Calculated properties

r²SCAN gives SnO2 [P3121] a D_calc of 5.00 g cm⁻³, a formation energy with respect to competing phases of 421 meV atom⁻¹ and a cohesive energy Ec of 4.43 eV/atom. When SnO2 (cassiterite, P42/mnm) is measured, the density is 7.02 g/cm³ (specific gravity). When SnO2 (tetragonal, P42/mnm) is measured, the cohesive energy is 4.7372 eV per atom (0 K). r²SCAN predicts that TiVMoSe4 [Cm] has a max. atomic moment of 2.01 μB, a net magnetization of 0.00 T and an energy of the lowest non-ferromagnetic order relative to the ferromagnetic state of -59 meV per magnetic atom. r2SCAN with the coupling to phonons predicts that Y6N5F [C2/m] has a r2SCAN Sommerfeld coefficient of 7.75 mJ/(mol K²). r²SCAN gives 3R-Ta2CS2 [R-3m] a transport spin polarisation Pt (negative for minority spin) of 0.00 %, a lowest intraband plasma frequency over all polarization directions of 1.64 eV, a ħω_p (largest principal component) of 4.98 eV, a resistivity–MFP product of 19.1 10⁻¹⁶ Ω m², a resistivity times electron mean free path along the axis where the product is smallest of 13.5 10⁻¹⁶ Ω m² and a ρ0λ along the worst transport axis of 117.0 10⁻¹⁶ Ω m². r²SCAN predicts that Pr3Ni2B2N3 [I4/mmm] has an enthalpy of formation of -1.12 eV/atom. r²SCAN gives Fe3Co [P4/mmm] an average interband ε2 from 800 to 2500 nm of 24.8, a mean absorption cross section per unit volume of a small sphere in water at wavelengths from 700 to 1350 nm of 5.8 μm² per μm³ and a mean absorption cross section per unit volume of a small sphere in water at wavelengths from 400 to 700 nm of 13.8 μm² per μm³. r²SCAN gives Pd2Au7 [C2/m] a volume per atom of 16.9 Å³ per atom. r²SCAN predicts that Sc4AsS3 [R-3m] (spin-orbit: if heavy) has a phonon-limited resistivity at 300 K along the most conductive direction (r2SCAN, with any spin-orbit correction) of 30.92 micro-ohm cm, a resistivity anisotropy ρ_max/ρ_min (r2SCAN, with any spin-orbit correction) of 1.09, a Ziman resistivity ρe-ph at T = 77 K (r²SCAN plus SOC correction, if any) of 4.72 micro-ohm cm, a relative increase in electron-phonon resistivity with temperature at 300 K in r²SCAN (spin-orbit correction included, if any) of 0.366 % per K, a r2SCAN Drude scattering time τ of electrons at 300 K, including any SOC correction of 6.1 fs and a plasma frequency (r2SCAN, with any SOC correction) of 5.03 eV.